| Compound | Space group | Functional | Remark | Result |
|---|---|---|---|---|
| VRuGe | F-43m | PBEsol | the magnetic order is undecided | maximum local moment m$_{max}$ 0.22 μ_B; J$_s$ 0.08 T; abs(P(E$_F$)) 25 %; energy advantage of parallel spin alignment over the best alternative arrangement 1 meV per magnetic atom |
| Mo$_2$F$_7$ | #63 | r²SCAN+U | - | maximum local moment m$_{max}$ 1.55 μ_B; J$_s$ 0.09 T; energy advantage of parallel spin alignment over the best alternative arrangement -36 meV per magnetic atom |